CoNi2Pd [P4/mmm], -2% biaxial strain in the (001) plane
functional: MACE-MPA-0 (machine-learned potential)
mean atomic volume: 12 Å^3/atom

HfZr₄C₄O [#139]
functional: r²SCAN
mean atomic volume: 13 Å^3/atom